Calculated properties

| compound | case | functional | remark | desorption energy of the gas-phase product [eV] |
|---|---|---|---|---|
| α-Al<sub>2</sub>O<sub>3</sub>(0001) covered by 5.1 terminal F and 5.1 bridging F atoms per nm² | etch step *AlF2 + *O + HF(g) + H2O(g) → *AlF2-F + *O-H + H2O(g) (HF splitting its H-F bond over AlF2 and O, with H2O as the proton's relay), 1.37 nm² cell | r2SCAN+rVV10 | not checked against measurements; a better way to the gas may need less; other bonds change too; the product isn't quite the equation's | 1.22 |